Calculated properties

- CsZnAcF<sub>6</sub> (space group No. 74): r2SCAN meta-GGA energy separation between the two highest valence bands 0.22 eV
- C<sub>17</sub>H<sub>15</sub>BrO<sub>3</sub> (space group No. 2): r2SCAN+rVV10 energy separation between the two highest valence bands 0.19 eV